LAK on r2SCAN geometries gives an O atom (bonded to 2 In and 1 Ga; 3.88 Å from the defect) at interstitial H (charge +1; as a hydroxyl; nearest metals Zn at 2.4 Å, In at 2.6 Å, Zn at 2.6 Å, Zn at 2.8 Å and In at 2.9 Å) in amorphous InGaZnO4 with a low mass density of 5.24 g cm⁻³ (remark: such values missed their lab check; a learned potential made the glass) a quadrupole coupling C_Q of ¹⁷O of 5.29 MHz.